Calculated properties

Y4AuCu2Zn (R-3m), (10-10) surface, 5.7 Å film; r2SCAN+SOC (remark: doubtful: it includes the strain energy of another functional's geometry); surface energy 1.21 J/m2
PtPd2Te3Se3, 2D form; GAM (remark: doubtful); electron affinity 3.98 eV
Hg2Zn2Se3Te (P-4m2), Mg substituting for Zn, 1 in 8; r2SCANh; calculated widest gap near the Fermi level 0.679 eV; calculated gap between filled and empty levels 0.679 eV
(010) In2Ga2N3As surface (Cm), d_slab = 8.5 Å; HSE; calculated smallest direct gap 0.870 eV